Computed values

Task: estimate the QSGW result for NaSr₆O₆F (space group #148).
Answer: calculated energy band gap 7.55 eV